Computed values

YScN2 (space group C2/m) by HSE06 (remark: doubtful: the step to a band edge, which was taken from another method's bands, may not hold here) → computed electronic band gap 0.93 eV
In2GaAlN4 (space group P3m1), +1.5% biaxial strain in the (11-20) plane by PET-OMAD-S (machine-learned potential) → volume 13.4 Å³/atom
cubic NiPtAgAl (space group F-43m) by r2SCAN → volume 14.2 Å³/atom
AlB2N3 (space group P63/mmc) by rev-vdW-DF2 → volume 11.4 Å³/atom